DFT results

r2SCAN gives Si0.7In0.3O1.85 on 4H-SiC (remark: a learned potential made the glass) a density of the dielectric of 3.319 g/cm³ and a high-frequency dielectric constant of the insulator of 2.547.
r2SCAN gives Al0.5Ta0.5O1.71N0.19 on monolayer MoSe2 (remark: a learned potential made the glass; this method failed its lab check) a density of the dielectric of 5.734 g/cm³ and a high-frequency dielectric constant of the insulator of 3.684.
r2SCAN predicts that amorphous Si0.7Hf0.3O2 on Ga2AsP (remark: a learned potential made the glass; this method failed its lab check) has a density of the dielectric of 3.711 g/cm³ and a high-frequency dielectric constant of the insulator of 2.463.
r2SCAN gives Y0.7Hf0.3O1.65 on 4H-SiC (remark: a learned potential made the glass) a density of the dielectric of 6.250 g/cm³ and a high-frequency dielectric constant of the insulator of 3.894.